Calculated properties

We ran r2SCAN ΔSCF on r2SCAN+rVV10 geometries on a B atom (in BCl2; bonded to 2 Cl, and to 2 O of the surface) of reacted BCl3 (split into BCl2 (on Al and O) and Cl (on Al)) on clean α-Al2O3(0001) slab (surface coverage 0.73 nm⁻²) (remark: its lab check passed, but had no case like this; other products may be lower) and found that its B 1s core-level binding energy (CLBE, from the surface's pre-adsorption vacuum level, aligned to one measured peak) is 198.65 eV.